Computed values

Q: What does WC give for MgLa$_3$Fe [Pm$\bar{3}$m, no. 221]?
A: The cell volume per atom is 29.2 Å^3/atom.